compound & space group & theory & result \\
\hline
Sc2S2Se & R-3m & CAM-B3LYP & theoretical E_gap 5.49 eV \\
Zn2PbAs3 & Cm & r2SCAN & volume 24.9 Å3/atom \\